Computed values

formula	symmetry	theory	volume [Å³/atom]
tetragonal Zr2NbMoCl2	#99	rev-vdW-DF2	20